Simulation summary

## clean copper (111) versus OH-terminated amorphous SiO2 (4.1 OH/nm²), initial uptake of tetrakis(ethylmethylamido)hafnium after the inhibitor acetylacetone (enol) (100 Pa; a layer with a one-molecule gap in each cell wherever it stays), precursor pressure of 10 Pa
transition-state theory on rev-vdW-DF2//r2SCAN+rVV10 (no better than guessing on published processes) results
remark: this method missed its lab check on sticking probabilities; first steps on ideal surfaces, not a film's selectivity; one patch of a glass that a learned potential made; the slab has a lower form; this approach missed its lab check on selectivity; uptake on Cu(111) is rough; uptake on SiO2 may be too high
log10[uptake rate on Cu(111) / uptake rate on SiO2] at 150 °C: 0.0
log10[uptake rate on Cu(111) / uptake rate on SiO2] at 250 °C: -0.4
log10[uptake rate on Cu(111) / uptake rate on SiO2] at 350 °C: -1.5